1. cesium hexafluoroiodate(V) (space group No. 148), (112̄0) surface plane, 4.1 Å thick film: r²SCAN electron affinity 3.29 eV
2. CsCuSe (100) surface (space group No. 63), 10.9 Å thick film: LDA electron affinity 1.71 eV
3. IrAsTe (space group P213), (001) surface, 6.2 Å film: HSE electron affinity 4.30 eV
4. platinum(IV) selenide, 2D sheet: GGA-PBEsol electron affinity 4.32 eV